According to HSE06, NaNi(SO4)F·2H2O (P21/m) has a maximum absolute local magnetic moment on Ni (atomic-sphere integration) of 1.74 μB.
According to r2SCAN+U+rVV10 shifted to the HSE06 gap, Na3In3CrBr8 (C2/m) has a refractive index extrapolated to infinite wavelength of 1.91, an optical dielectric constant of 3.66, an optical constant n at 589 nm of 1.97, a Δn(λ → ∞) of 0.087, a Δn(589 nm) of 0.091 and a reciprocal dispersive power of 19.
At the r2SCAN level, Mo2GdNaO8 (I-4, no. 82) shows a volume magnetization μ0M of 0.53 T.
According to r2SCAN, La2Pt3CuSn4 (P-4m2) has a zz component of the La electric-field-gradient tensor in its principal axis system of 4.98 ×10²¹ V/m², a lanthanum electric field gradient (EFG) asymmetry parameter of 0.43, a La quadrupolar coupling magnitude of 24.8 MHz, a highest La NQR frequency of 5.21 MHz, a zz component of the Cu electric-field-gradient tensor in its principal axis system of -0.94 ×10²¹ V/m² and a copper electric field gradient (EFG) asymmetry parameter of 0.00.
According to r2SCAN, Zn2PdZr3 (P4/mmm, no. 123) has a total magnetic moment per atom of 0.0 Bohr magnetons per atom.
When Cr2ZnO4 (Fd-3m) is measured, the formation enthalpy is -1554 kJ/mol (298 K). At the r2SCAN+U level, zincochromite (Cr2ZnO4) shows a ΔHf of -2.3 eV per atom.
At the r2SCAN level, Ca2SbO2Se2 (C2/m, no. 12) shows an interband imaginary permittivity ε″ at 0.5 eV of 0.00, an interband imaginary permittivity ε″ at 0.75 eV of 0.00, an interband imaginary permittivity ε″ at 1 eV of 0.00, an interband imaginary permittivity ε″ at 1.25 eV of 0.00, an interband imaginary permittivity ε″ at 1.5 eV of 0.01 and an interband imaginary permittivity ε″ at 2 eV of 2.1.
At the r2SCAN level, Al2ZnRh4Fe (P4/mmm, no. 123) shows an Al 3p orbital occupancy per atom of 2.3 and an occupied Al 3p band center relative to the Fermi level of -4.00 eV.